Computed values

According to r²SCAN, 4H-Ge (P63/mmc) (at 600 K) has an a-axis lattice thermal conductivity of 22 W/m-K, a κL,b of 22 W/m-K and a lattice thermal conductivity along [001] of 18 W/m-K. At the r²SCAN+rVV10 level, ThPbI₆ (P-31c) (at 300 kelvin) shows a lattice component of thermal conductivity (κl) of 0.35 W/m-K, a kL (no isotope scattering) of 0.35 W/m-K, a lattice thermal conductivity at a crystallite size of 100 nm of 0.32 W/m-K, a thermal diffusivity of the lattice of 0.38 mm²/s, a ρc_v of 0.92 MJ/(m³ K) and a heat-capacity-weighted phonon–phonon linewidth in per cent of frequency of 6.1. At the r²SCAN+rVV10 level, MnCu₂SiTe₄ (I-42m) (at 300 kelvin) shows an a-axis lattice thermal conductivity of 6.7 W/m-K, a κL,b of 6.7 W/m-K and a lattice thermal conductivity along [001] of 5.6 W/m-K. According to r²SCAN+U, Fe₂RbF₆ (Pnma) (at 300 kelvin) has an a-axis lattice thermal conductivity of 1.1 W/m-K, a κL,b of 1.5 W/m-K and a lattice thermal conductivity along [001] of 1.1 W/m-K. At the r²SCAN+U level, Ag2CuFeO4 (P2/m) (at 300 K) shows a lattice component of thermal conductivity (κl) of 23 W/m-K, a kL (no isotope scattering) of 23 W/m-K, a lattice thermal conductivity at a crystallite size of 100 nm of 13 W/m-K, a thermal diffusivity of the lattice of 8.3 mm²/s, a ρc_v of 2.78 MJ/(m³ K) and a heat-capacity-weighted phonon–phonon linewidth in per cent of frequency of 1.2. According to r²SCAN, karrooite (Ti₂MgO₅) (Cmcm) (at 300 kelvin) has an a-axis lattice thermal conductivity of 11 W/m-K, a κL,b of 9.2 W/m-K and a lattice thermal conductivity along [001] of 9.7 W/m-K. According to r²SCAN, ilmenite NaBiO3 (R-3) (at 600 K) has a lattice component of thermal conductivity (κl) of 2.5 W/m-K, a kL (no isotope scattering) of 2.5 W/m-K, a lattice thermal conductivity at a crystallite size of 100 nm of 2.0 W/m-K, a thermal diffusivity of the lattice of 0.91 mm²/s, a ρc_v of 2.73 MJ/(m³ K) and a heat-capacity-weighted phonon–phonon linewidth in per cent of frequency of 5.0. According to r²SCAN+rVV10, PtGeS₄ (C2/m) (at 600 kelvin) has an a-axis lattice thermal conductivity of 1.8 W/m-K, a κL,b of 16 W/m-K and a lattice thermal conductivity along [001] of 15 W/m-K. According to r²SCAN, TaAlBa₂O₆ (R-3m) (at 600 kelvin) has a lattice component of thermal conductivity (κl) of 2.7 W/m-K, a kL (no isotope scattering) of 2.7 W/m-K, a lattice thermal conductivity at a crystallite size of 100 nm of 2.3 W/m-K, a thermal diffusivity of the lattice of 0.95 mm²/s, a ρc_v of 2.87 MJ/(m³ K) and a heat-capacity-weighted phonon–phonon linewidth in per cent of frequency of 4.4. According to r²SCAN+U+rVV10, Fe₂Cs₃Br₉ (P6₃/mmc) (at 300 kelvin) has a lattice component of thermal conductivity (κl) of 0.45 W/m-K, a kL (no isotope scattering) of 0.45 W/m-K, a lattice thermal conductivity at a crystallite size of 100 nm of 0.39 W/m-K, a thermal diffusivity of the lattice of 0.36 mm²/s, a ρc_v of 1.24 MJ/(m³ K) and a heat-capacity-weighted phonon–phonon linewidth in per cent of frequency of 5.4. According to r²SCAN+rVV10, Bi₂SrBa₂ (P-3m1) (at 600 kelvin) has an a-axis lattice thermal conductivity of 0.45 W/m-K, a κL,b of 0.45 W/m-K and a lattice thermal conductivity along [001] of 0.54 W/m-K. At the r²SCAN level, CaSi2O5 (P-1) (at 300 K) shows an a-axis lattice thermal conductivity of 4.8 W/m-K, a κL,b of 8.8 W/m-K and a lattice thermal conductivity along [001] of 6.7 W/m-K. According to r²SCAN+rVV10, CdI2-type ZrSe₂ (at 300 kelvin) has an a-axis lattice thermal conductivity of 11 W/m-K, a κL,b of 11 W/m-K and a lattice thermal conductivity along [001] of 2.2 W/m-K. According to r²SCAN+rVV10, Al₂MgSe₄ (I-42m) (at 600 kelvin) has a lattice component of thermal conductivity (κl) of 5.8 W/m-K, a kL (no isotope scattering) of 5.9 W/m-K, a lattice thermal conductivity at a crystallite size of 100 nm of 4.0 W/m-K, a thermal diffusivity of the lattice of 3.6 mm²/s, a ρc_v of 1.62 MJ/(m³ K) and a heat-capacity-weighted phonon–phonon linewidth in per cent of frequency of 1.8. According to r²SCAN, β-AlLi₅O₄ (at 300 kelvin) has an a-axis lattice thermal conductivity of 10 W/m-K, a κL,b of 7.7 W/m-K and a lattice thermal conductivity along [001] of 9.1 W/m-K. At the r²SCAN level, δ-Ni2Al3 (P-3m1) (at 600 K) (remark: metallic, and in good metals electrons carry most of the heat; by r2SCAN, their part is 150 W/(m K) at 300 K; the lattice part leaves out scattering by electrons, so may be too high) shows a lattice component of thermal conductivity (κl) of 6.4 W/m-K, a kL (no isotope scattering) of 6.5 W/m-K, a lattice thermal conductivity at a crystallite size of 100 nm of 4.7 W/m-K, a thermal diffusivity of the lattice of 2.2 mm²/s, a ρc_v of 2.96 MJ/(m³ K) and a heat-capacity-weighted phonon–phonon linewidth in per cent of frequency of 2.2.